Computed values

tetragonal TiBaO3, Hf-for-Ti substitution (Hf_Ti) / HSE06 hybrid DFT (remark: the perfect host is probably unstable at 0 K; this charge state isn't settled) / d_min(Hf–O), q = +1: 2.01 Å / distance of the Hf atom from the lattice site, charge +1: 0.09 Å / d_min(Hf–O), q = 0: 2.01 Å / distance of the Hf atom from the lattice site, charge 0: 0.08 Å